{"compound": "Ta₅HfC₃Si₃", "space_group": "Cm", "method": "SCAN", "near-Fermi-level density of states (DOS, window half-width ≈ 0.4 eV) [states/eV per atom]": 0.371}
{"compound": "ordered TiSi₀.₆₂₅Ge₀.₃₇₅", "space_group": "Pm", "system": "+1% uniaxial deformation along [010]", "method": "DFT (PBE)", "near-Fermi-level density of states (DOS, window half-width ≈ 0.4 eV) [states/eV per atom]": 0.720, "strain energy E_s [meV/atom]": 0.664, "σ_uniaxial (tensile > 0) [GPa]": 1.395}
{"compound": "ordered CrSe₀.₅Te₀.₅", "space_group": "Amm2", "system": "(100) in-plane biaxial strain of -2.25%", "method": "DFT-LDA", "near-Fermi-level density of states (DOS, window half-width ≈ 0.4 eV) [states/eV per atom]": 0.675, "largest atomic spin magnetic moment [μB]": 3.612}
{"compound": "H2MnFeO4", "space_group": "Pmc21", "method": "r2SCAN meta-GGA", "near-Fermi-level density of states (DOS, window half-width ≈ 0.4 eV) [states/eV per atom]": 0.228, "spin polarisation of the electronic states near the Fermi level [%]": -100, "largest atomic spin magnetic moment [μB]": 3.991}
{"compound": "Sc5PtSb3", "space_group": "P63/mcm", "system": "-1.5% biaxial strain in the (0001) plane", "method": "DFT (PBE)", "near-Fermi-level density of states (DOS, window half-width ≈ 0.4 eV) [states/eV per atom]": 0.921, "strain energy E_s [meV/atom]": 4.420, "mean biaxial stress (tension positive) [GPa]": -1.568}
{"compound": "Ti2Cl3Br3", "space_group": "Pm", "method": "PBE+D3(BJ)", "remark": "doubtful", "near-Fermi-level density of states (DOS, window half-width ≈ 0.4 eV) [states/eV per atom]": 0.487}
{"compound": "HfCo₆Ge₃Si₃", "space_group": "P6̄m2", "method": "r2SCAN meta-GGA", "near-Fermi-level density of states (DOS, window half-width ≈ 0.4 eV) [states/eV per atom]": 0.541}
{"compound": "CdPb₃Cu₂O₆", "space_group": "P4mm", "method": "rev-vdW-DF2", "near-Fermi-level density of states (DOS, window half-width ≈ 0.4 eV) [states/eV per atom]": 0.257, "spin polarisation of the electronic states near the Fermi level [%]": -3.18}
{"compound": "Nb₃VS₈", "space_group": "Pmm2", "method": "DFT-LDA", "near-Fermi-level density of states (DOS, window half-width ≈ 0.4 eV) [states/eV per atom]": 0.694, "spin polarisation of the electronic states near the Fermi level [%]": -2.18, "largest atomic spin magnetic moment [μB]": 0.346}
{"compound": "Pt₄S₃Se₃Te₂", "space_group": "Pm", "method": "DFT-LDA", "near-Fermi-level density of states (DOS, window half-width ≈ 0.4 eV) [states/eV per atom]": 0.288}
{"compound": "TiNbN₂", "space_group": "C2/m", "system": "+0.8% uniaxial deformation along [100]", "method": "DFT-LDA", "near-Fermi-level density of states (DOS, window half-width ≈ 0.4 eV) [states/eV per atom]": 0.422, "strain energy E_s [meV/atom]": 0.750, "σ_uniaxial (tensile > 0) [GPa]": 3.240}
{"compound": "Hf₅ZrCN₅", "space_group": "Cm", "system": "-0.8% uniaxial deformation along [001]", "method": "r2SCAN meta-GGA", "near-Fermi-level density of states (DOS, window half-width ≈ 0.4 eV) [states/eV per atom]": 0.273, "strain energy E_s [meV/atom]": 0.901, "σ_uniaxial (tensile > 0) [GPa]": -3.192}
{"compound": "PdNi6Cu2Sn3", "space_group": "P-3m1", "system": "at 6 GPa", "method": "WC", "near-Fermi-level density of states (DOS, window half-width ≈ 0.4 eV) [states/eV per atom]": 0.538}
{"compound": "PdNi₇Si₈", "space_group": "Pm", "method": "DFT (PBE)", "near-Fermi-level density of states (DOS, window half-width ≈ 0.4 eV) [states/eV per atom]": 0.301}
{"compound": "FeCd₁₃", "space_group": "C2/m", "system": "-1.5% uniaxial deformation along [010]", "method": "DFT (PBEsol)", "near-Fermi-level density of states (DOS, window half-width ≈ 0.4 eV) [states/eV per atom]": 0.398, "spin polarisation of the electronic states near the Fermi level [%]": -26.03, "largest atomic spin magnetic moment [μB]": 2.127, "σ_uniaxial (tensile > 0) [GPa]": -0.522}
{"compound": "LiAgO", "space_group": "R3m", "method": "DFT-LDA", "near-Fermi-level density of states (DOS, window half-width ≈ 0.4 eV) [states/eV per atom]": 0.475}
{"compound": "B2 VMn", "method": "DFT (PBE)", "near-Fermi-level density of states (DOS, window half-width ≈ 0.4 eV) [states/eV per atom]": 0.504}
{"compound": "TaNb₅P₆", "space_group": "Imm2", "method": "DFT (PBE)", "near-Fermi-level density of states (DOS, window half-width ≈ 0.4 eV) [states/eV per atom]": 0.257}
{"compound": "ZnC₂S₄", "space_group": "P2₁/c", "method": "rev-vdW-DF2", "near-Fermi-level density of states (DOS, window half-width ≈ 0.4 eV) [states/eV per atom]": 0.275}
{"compound": "TaNbW₂Se₈", "space_group": "Pmm2", "system": "(010) in-plane biaxial strain of -1.2%", "method": "DFT-LDA", "near-Fermi-level density of states (DOS, window half-width ≈ 0.4 eV) [states/eV per atom]": 0.362}
{"compound": "TiWN₂", "space_group": "P6̄m2", "method": "DFT-LDA", "near-Fermi-level density of states (DOS, window half-width ≈ 0.4 eV) [states/eV per atom]": 0.546}
{"compound": "TaNb3Co8", "space_group": "P-4m2", "method": "r2SCAN meta-GGA", "near-Fermi-level density of states (DOS, window half-width ≈ 0.4 eV) [states/eV per atom]": 1.329}
{"compound": "TaSiC2", "space_group": "P3m1", "system": "P3m1 order with 38% unlike pairs", "method": "r2SCAN meta-GGA", "near-Fermi-level density of states (DOS, window half-width ≈ 0.4 eV) [states/eV per atom]": 0.288}
{"compound": "Zr₅Sn₃", "space_group": "P6₃/mcm", "method": "r2SCAN meta-GGA", "remark": "doubtful: the average over energy may be far from the value at the Fermi level itself, and can even change the other way", "near-Fermi-level density of states (DOS, window half-width ≈ 0.4 eV) [states/eV per atom]": 0.578}